DFT results

Crystal	Symmetry	System	Functional	Remark	Result
Mg<sub>2</sub>Au<sub>2</sub>Ag	P4/mbm, #127	-	DFT-PBEsol	-	near-Fermi-level density of states (DOS, window half-width ≈ 0.2 eV) 0.321 states/eV per atom
ordered Hf<sub>1.5</sub>Zr<sub>0.5</sub>Pd (1 1 0) surface	P4mm, #99	9.3 Å slab	DFT-PBEsol	-	E<sub>vac</sub> − E<sub>F</sub> 3.9 eV
YPd<sub>2</sub>ZnGa<sub>2</sub> (11-20) surface	P-3m1, #164	8.5 Å slab	DFT-HSE06	-	calculated energy gap 0.0 eV
Ba3Be3As2PH3	R3	-	DFT-PBEsol	-	incompressibility 60 GPa
K<sub>2</sub>Sc<sub>2</sub>Bi<sub>2</sub>Se	I4/mmm, #139	point defect Sb<sub>Se</sub>, 1 out of 5	DFT-PBEsol	-	near-Fermi-level density of states (DOS, window half-width ≈ 0.4 eV) 0.330 states/eV per atom
LiLuNiSn	F-43m	neutral Li vacancy, 32-atom cell, from the pure elements	DFT-HSE06	doubtful: it includes the strain energy of another functional's geometry	E<sub>form</sub> 0.1 eV
VWIr<sub>2</sub>	P4/mmm, #123	point defect H<sub>i</sub><sup>0</sup>, 32 atoms/cell	DFT-HSE06	-	near-Fermi-level density of states (DOS, window half-width ≈ 0.4 eV) 0.525 states/eV per atom
Ag<sub>4</sub>Al<sub>3</sub> (11-20) surface	R-3m, #166	4.3 Å slab	DFT-r2SCAN	-	near-Fermi-level density of states (DOS, window half-width ≈ 0.2 eV) 0.398 states/eV per atom
ordered Sn<sub>0.5</sub>Ge<sub>0.5</sub>Se	P3m1, #156	point defect V<sub>Se</sub><sup>0</sup> (site 3 of 6), 36-site supercell, all Δμ = 0 relative to the elemental phases	DFT-r2SCAN	-	E<sub>form</sub> 2.2 eV
discandium carbide (11-20) surface	P-3m1, #164	11.5 Å slab	SOGGA	doubtful: it includes the strain energy of another functional's geometry	surface energy per unit area 1.8 J m-2
Sr<sub>2</sub>TaN<sub>3</sub> (0 0 1) surface	C2/c, #15	12.5 Å slab	DFT-r2SCAN	-	electron affinity χ 1.9 eV
Mg<sub>3</sub>Cd<sub>2</sub>HgS<sub>6</sub>	Cm, #8	point defect V<sub>Mg</sub><sup>0</sup> (site 1 of 3), 36 atoms/cell	optB88-vdW	doubtful: the moment doesn't fit the electron count, so bands are partly filled on this k-mesh	total spin moment per cell 1.867 Bohr magnetons; largest on-site spin moment 0.306 Bohr magnetons
NiCuAl<sub>2</sub> (1 1 0) surface	Fm-3m, #225	8.2 Å slab	HISS	doubtful: it includes the strain energy of another functional's geometry	surface energy per unit area 1.5 J m-2
HgAlGaTe2Se2	P1	-	DFT-HSE06	-	HgGa<sub>2</sub>Te<sub>2</sub>Se<sub>2</sub>–HgAl<sub>2</sub>Te<sub>2</sub>Se<sub>2</sub> mixing energy (P1 endmembers as reference) 2.132 meV atom⁻¹
TiAl<sub>3</sub>N<sub>4</sub> (1 0 0) surface	I4/mmm, #139	10.3 Å slab	DFT-HSE06	-	E<sub>vac</sub> − E<sub>F</sub> 1.9 eV
calcium nickel nitride	P4<sub>2</sub>/mmc, #131	-	mBEEF	-	near-Fermi-level density of states (DOS, window half-width ≈ 0.4 eV) 0.472 states/eV per atom